Calculated properties

formula  symmetry  case  method  largest paramagnetic-state d-shell local moment at long times [μ_B]  largest instantaneous d-shell magnetic moment [μ_B]  mass enhancement factor
Ni<sub>2</sub>Co<sub>2</sub>PtHf  Imm2  superlattice with a 1 + 1 repeat  PBEsol+DMFT  0.801  1.573  2.097